BP on MoSSe (Se-Mo-S from the bottom) in AbA Ca stacking (sites labeled bottom to top, uppercase for anions and lowercase for cations, strained to the same lattice parameter) was studied in r2SCAN+rVV10 (remark: not checked against measurements), where its ΔE relative to AbA Bc stacking equals 34.34 meV per unit cell, its interlayer distance between facing atomic planes equals 3.595 Å, its electrostatic potential of the top vacuum region relative to the bottom one equals -562.7 mV, its out-of-plane rigid-layer mode frequency equals 49.9 cm⁻¹ and its electron transfer from the bottom layer to the top layer equals -6.98 ×10¹² cm⁻².